Simulation summary

crystal & symmetry & case & functional & volume per atom [A^3/atom] \\
\hline
Sr$_{2}$HfTiO$_{6}$ & Pmm2 & -1.5% (100) biaxial strain & PET-OMat-S (machine-learned potential) & 13.1 \\
Hf$_{2}$Ti$_{2}$CrN$_{5}$ & Imm2 & - & GGA-PBEsol & 10.1 \\
Ta₂HfMoSe₈ & P3m1 & - & PBE+D3(BJ) & 21.6 \\
PbSn$_{4}$S$_{5}$ & I4/mmm & under uniaxial strain of +2% in the [110] direction & MACE-MPA-0 (machine-learned potential) & 25.9 \\